When the Zr6Sc3K2O6N6(001) surface in Cm is calculated with the study of adsorption in HSE06+D4 (starting from r²SCAN's structures), the adsorption energy E_ads of H2O calculated using HSE06 with the D4 dispersion correction is -1.05 eV.
When the TcPbO3(10-10) surface in P31c is calculated with the study of adsorption in HSE06+D4 (starting from r²SCAN's structures), the adsorption energy E_ads of H2O calculated using HSE06 with the D4 dispersion correction is -0.98 eV.
When the (001) surface of NiCr2O7 in P21 is calculated with the study of adsorption in HSE06+D4 (starting from r²SCAN's structures), the adsorption energy E_ads of H2O calculated using HSE06 with the D4 dispersion correction is -1.00 eV.
When the IrBa4O7(001) surface in P-1 is calculated with the study of adsorption in HSE06+D4 (starting from r²SCAN's structures), the adsorption energy E_ads of H2O calculated using HSE06 with the D4 dispersion correction is -0.80 eV.